Calculated properties

With PBEsol, we obtain for C on the Si site at the (101) twin boundary in C54 TiSi2 (1 solute atom per 0.80 nm², axes chosen with a < b < c) (remark: not checked against measurements) a Rice-Wang change in the work of separation per solute atom (negative if embrittling) (solute at its most stable site on either fracture surface) of -1.01 eV.
With r2SCAN+rVV10, we obtain for the polar Pca2₁ phase of ZrO2 with 3.12 cat.% Ga and 3.12 cat.% Nb (zero pressure, one Zr30GaNbO64 SQS) a volume per cation site of 33.75 Å³ and a mean polar displacement of the anions from their fluorite sites of 0.273 Å.
With optB88-vdW//rev-vdW-DF2, we obtain for the RhSi(011) surface (Pnma) (outer planes as cut: Rh2/Rh2/Si2/Si2 at depths of 0.0/0.3/1.0/2.1 Å, axes: 5.6 × 3.1 × 6.4 Å) (remark: not checked against measurements) a work function of 4.96 eV.
With ωB97X-D3(BJ), we obtain for gaseous CrO2HEt⁻ (doublet, rearranged, anion of: ethylhydridodioxochromium) a shortest Cr-O distance of 1.592 Å, a shortest Cr-H distance of 1.607 Å and a shortest Cr-C distance of 2.021 Å.
Calculations on an isolated B⁰–Rh⁰ atom pair (classical trajectories on the repulsive branch of the lowest potential curve found, at the stated c.m. energy) with scalar-relativistic CCSD(T) (remark: not checked against measurements) yield a momentum-transfer cross section (at 100 eV) of 2.26 Å², a momentum-transfer cross section (at 300 eV) of 1.34 Å², a momentum-transfer cross section (at 1000 eV) of 0.620 Å² and a momentum-transfer cross section (at 3000 eV) of 0.269 Å².
With ωB97M-V//ωB97X-D3(BJ), we obtain for gaseous TaI4 (name: tantalum tetraiodide) (remark: not checked against measurements; unsure, as CCSD(T) disagrees) a vertical ionization energy of 6.94 eV.
Calculations on CHNH adsorbed on Rh(111) with rev-vdW-DF2 yield a net Bader charge on the adsorbate of -0.30 e, a work function change on adsorption (one adsorbate per 1.01 nm²) of -0.67 eV and a highest harmonic wavenumber of the adsorbate of 3359 cm-1.
With r2SCAN with half a core hole, we obtain for an O atom (neighbours Ga at 1.86 Å (which has 4 O), Ga at 1.88 Å (4 O), Ga at 1.88 Å (4 O)) in amorphous InGaZnO4 (cooled at 3 K/ps) (defect-free, quenched sample 3, 1 eV broadening, energy scale calibrated to ZnO's measured peak) (remark: such values missed their lab check; a learned potential made the glass) an onset of the O K-edge absorption (where the cross-section reaches 0.25 Mb) of 533.64 eV, a centroid of the O K-edge absorption (over 528 to 548 eV) of 539.28 eV, a peak energy of the O K-edge absorption (1st of 3 peaks) of 535.6 eV, a peak energy of the O K-edge absorption (2nd of 3 peaks) of 537.7 eV and a peak energy of the O K-edge absorption (3rd of 3 peaks) of 544.8 eV.